First-principles data

Task: estimate the LAK on r2SCAN geometries result for an O atom (bonded to 4 Zn; to 5 Zn without the defect; 3.02 Å from the defect) at interstitial H (charge +1; as a hydroxyl; nearest metals Zn at 2.5 Å, Zn at 2.5 Å, Zn at 2.6 Å, Zn at 2.8 Å and Zn at 2.9 Å) in amorphous Ga-Zn oxide (Ga:Zn = 1:5) (remark: such values missed their lab check; a learned potential made the glass; includes a lasting rearrangement of the glass).
Answer: ¹⁷O quadrupolar coupling constant C_Q -2.48 MHz

Task: estimate the RPBE ΔSCF on r2SCAN+rVV10 geometries result for an Ir atom (bonded to 5 C, and to 3 Ir of the surface) of intact adsorbed (1,5-cyclooctadiene)(ethylcyclopentadienyl)iridium on bare Ir(111) (coverage 0.63 per nm²) (remark: not checked against measurements; partly dissociated, with a bond stretched by over 18%; less sure for a transition metal in a compound).
Answer: core-level Ir 4f7/2 binding-energy shift (relative to Ir bonded to 9 C in gaseous Ir(EtCp)(cod), after adding the adsorbate-free surface's work function) -0.28 eV

Task: estimate the PBEsol + non-self-consistent spin-orbit coupling on rescaled r2SCAN geometries result for a freestanding 0.44 nm (0001) film of niobium disilicide (NbSi2) [P6222, hexagonal] (conduction along [10-10] at 300 K, 2 atomic planes thick) (remark: not checked against measurements).
Answer: relative conductivity σ/σ_bulk (constant-τ approximation, same τ for both) 2.56

Task: estimate the HSE06 result for H at an interstitial site near the interface between (1-100)-oriented 4H-SiC and its SiO2 overlayer (host a-SiO2, depth from interface 2: 5.6 Å, bonded neighbors: 1 O at q = +1, 1 O at q = -1) (remark: one site in one model; its rebonding leaves an atom further out short of a bond; involves a charge that breaks a bond of the interface's own; the H stays a proton, with its electrons on the stack's own atoms; its depth differs with its charge).
Answer: net spin magnetic moment in charge state -1 0.00 μB, closest-neighbor bond length of the H atom, to O, charge state -1 0.969 Å and IAO atomic charge of H for the defect in charge state -1 0.39 e